{"compound": "Ru(0001)-(2×2) with 0.25 ML of O in hcp sites", "system": "surface Ru atom (bonded to H, O and 9 Ru; 1.1 Å below the adsorbate-free surface's top heavy atom; one of 2 alike) beside reacted HBr (split into Br (on Ru) and H (on Ru)), coverage 0.99 per nm²", "method": "r2SCAN on r2SCAN+rVV10 geometries", "remark": "other products may be lower", "ground-state q_Bader(Ru) [e]": 0.28, "net Bader charge of the core-ionized ruthenium atom, core-hole charge included [e]": -0.05}
{"compound": "bare, unpassivated (110) RuAl", "system": "surface Ru atom (bonded to H, 6 Al and 4 Ru, and to C and Al of the adsorbate; 0.2 Å above the adsorbate-free surface's top heavy atom) beside intact adsorbed AlEt3, coverage 1.00 per nm²", "method": "r2SCAN on r2SCAN+rVV10 geometries", "ground-state q_Bader(Ru) [e]": -1.67, "net Bader charge of the core-ionized ruthenium atom, core-hole charge included [e]": -1.47}